{"formula": "Cu4Al", "sg": "P21/m, no. 11", "xc": "HSE06", "density of states within about 0.2 eV of the Fermi level [states/eV per atom]": 0.235}
{"formula": "Mg2SiO4(001)", "sg": "Fddd, no. 70", "case": "slab thickness = 5.4 Å", "xc": "HISS", "electron affinity [eV]": 2.78}
{"formula": "NaNiO6I", "sg": "P312, no. 149", "case": "neutral I_i, periodic cell with 27 atoms", "xc": "r2SCAN", "net spin moment of the cell [μB]": 1, "largest spin moment on one atom [μB]": 0.811}
{"formula": "Ni6Ga2N", "sg": "Fm-3m, no. 225", "xc": "MACE-MPA-0 (machine-learned potential)", "energy of formation [eV/atom]": -0.26}
{"formula": "chalcopyrite GaAlAs2(110)", "sg": "I-42d, no. 122", "case": "slab thickness = 6.0 Å", "xc": "PET-OMat-S+D3(BJ) (machine-learned potential)", "surface energy [J/m2]": 0.92}
{"formula": "TiRh2", "case": "film, in (010) orientation,, ca. 8 Å thick, outermost rhodium exchanged for iridium", "xc": "vdW-DF3-opt2", "work function [eV]": 4.91}
{"formula": "MgAl2O4 spinel", "case": "Pb_Mg, on 1 of 8 sublattice sites", "xc": "r2SCAN+D3(BJ)", "remark": "doubtful: it includes the strain energy of another functional's geometry", "substitution energy [eV]": 6.75}
{"formula": "CdAlAsSe(11-20)", "sg": "R3m, no. 160", "case": "slab thickness = 6.2 Å", "xc": "PBEsol+D3(BJ)", "electron affinity [eV]": 4.33}
{"formula": "TiSi3O8", "sg": "P3m1, no. 156", "xc": "HSE06", "remark": "doubtful: the cell and its end members may not have kept one structure", "energy of mixing from SiO2 and TiO2 in the P63/mmc structure [meV/atom]": 23.84}
{"formula": "InCoSb", "sg": "F-43m, no. 216", "case": "Ni_Co, on 1 of 8 sublattice sites", "xc": "HSE06", "density of states within about 0.4 eV of the Fermi level [states/eV per atom]": 0.417}
{"formula": "LuAuAl", "sg": "P31m", "case": "Ga substituting for Al, 1 in 9", "xc": "r2SCAN", "density of states within about 0.4 eV of the Fermi level [states/eV per atom]": 0.451}
{"formula": "RbH2SeI", "sg": "Pmma", "case": "Br substituting for I, 1 in 8", "xc": "HSE06", "calculated widest gap near the Fermi level [eV]": 4.497, "calculated gap between filled and empty levels [eV]": 4.497}
{"formula": "Rb2PdF2Cl2", "sg": "Pmm2, no. 25", "case": "neutral V_F, periodic cell with 28 atoms", "xc": "HSE06", "calculated gap between filled and empty levels [eV]": 2.227, "net spin moment of the cell [μB]": 1, "largest spin moment on one atom [μB]": 0.612}
{"formula": "Cs2AgVS4", "sg": "Fddd", "case": "Sn substituting for V, 16.7% Sn", "xc": "LDA", "net spin moment of the cell [μB]": 0.912, "largest spin moment on one atom [μB]": 0.095}
{"formula": "Zr5TaZn4(110)", "sg": "P4/mmm, no. 123", "case": "slab thickness = 4.7 Å", "xc": "HISS", "calculated band gap [eV]": 0.00}
{"formula": "Y6P3TeSe2", "sg": "P-1, no. 2", "xc": "r2SCAN", "lattice constant a [Å]": 4.060, "lattice constant b [Å]": 8.270, "lattice constant c [Å]": 9.210}
{"formula": "BaAuBiSe3(010)", "sg": "P21/m, no. 11", "case": "slab thickness = 8.5 Å", "xc": "SCAN+rVV10", "remark": "doubtful: the cells may differ in a second way, such as a distortion that only some of them made, so their differences needn't come from the stated change", "ionization energy [eV]": 5.82}
{"formula": "In5GaTeSe5", "case": "neutral In vacancy (site 3 of 5) in a sheet, 36-atom cell, from the pure elements", "xc": "HSE06", "remark": "doubtful: it includes the strain energy of another functional's geometry", "defect formation energy [eV]": 2.95}
{"formula": "NbPtB", "sg": "Cmcm, no. 63", "case": "neutral V_Nb, 30-atom supercell, referenced to the pure elements", "xc": "HSE06", "remark": "doubtful: it includes the strain energy of another functional's geometry", "defect formation energy [eV]": 4.77}
{"formula": "In3Al2AsSb4", "sg": "C2, no. 5", "xc": "r2SCAN", "calculated band gap [eV]": 0.74}
{"formula": "CaZn", "sg": "R-3m, no. 166", "xc": "HSE06", "density of states within about 0.2 eV of the Fermi level [states/eV per atom]": 0.624, "mean Fermi velocity [10⁵ m/s]": 6.006}
{"formula": "CeHg", "sg": "Pm-3m, no. 221", "xc": "r2SCAN", "energy of formation [eV/atom]": -0.34}
{"formula": "ZnPSeS2", "sg": "C2/m, no. 12", "case": "freestanding sheet, layer number N = 1", "xc": "PET-OMAD-S+D3(BJ) (machine-learned potential)", "energy of formation [eV/atom]": -0.35}
{"formula": "Sn4SbAs2", "sg": "I-42m, no. 121", "xc": "HSE12s", "calculated band gap [eV]": 0.00}